| formula | symmetry | theory | result |
|---|---|---|---|
| C₄H₁₂B₁₀O₄ | P1̄ | HSE06 | calculated min. direct gap 6.16 eV; calculated Eg (with SOC) 6.16 eV |
| strontium zinc tantalum oxide Sr₂ZnTaO₆ | C2/m | r²SCAN | avg. Bader vol. (Sr) 15.9 Å^3; avg. Bader vol. (Zn) 7.9 Å^3; avg. Bader vol. (Ta) 8.8 Å^3; avg. Bader vol. (O) 12.9 Å^3 |